DFT results

## alpha-gallium arsenate in No. 152
MACE-MPA-0 (machine-learned potential) results
formation energy: -1.65 eV/atom
experiment: formation enthalpy -240.6 kcal/mol (298 K)

## GdYP2 in No. 166
PBEsol+U results
density of states within about 0.2 eV of the Fermi level: 0.119 states/eV per atom
spin polarisation near the Fermi level: 9.04 %
largest spin moment on one atom: 7.015 μB